Simulation summary

Q: What does ωB97M-V//r²SCAN+rVV10 give for HBr on AlN(10-10) with every top Al capped by one OH and every top N capped by one H (coverage 1.08 per nm², intact) (remark: not checked against measurements; the surface is metastable, as it has a lower form; at best metastable, as a reacted form is lower in r2SCAN+rVV10)?
A: The adsorption energy (negative if bound) is -0.27 eV.

Task: estimate the RPBE//rev-vdW-DF2 result for the SiHCl3 adsorbate on a tetragonal WSi2(112) slab with Si termination and a pre-existing Br adlayer of 6.4 atoms nm⁻² (1.24 nm² cell) (remark: the same calculation in rev-vdW-DF2 missed its lab check on clean surfaces; the surface itself rearranges; the layer has a lower arrangement that the search missed).
Answer: adsorption energy (negative if bound) 0.22 eV and change in adsorption energy from the clean surface (positive if weaker) -0.01 eV

Q: What does r²SCAN+rVV10//rev-vdW-DF2 give for NiAl(110) (Al/Ni-terminated, 3.2 PF3 per nm² precoverage) with adsorbed AlH3(N(CH3)3) (0.94 nm² cell) (remark: the same calculation in rev-vdW-DF2 missed its lab check on clean surfaces)?
A: The adsorption energy (negative if bound) is -2.46 eV and the change in adsorption energy from the clean surface (positive if weaker) is -0.12 eV.

Task: estimate the r²SCAN+rVV10//rev-vdW-DF2 result for Ni(CH2CHCH2)2 on Si-terminated NiSi2(111) with 7.8 Cl atoms per nm² preadsorbed (1.15 nm² cell) (remark: the same calculation in rev-vdW-DF2 missed its lab check on clean surfaces; it may split as it lands).
Answer: adsorption energy (negative if bound) -0.63 eV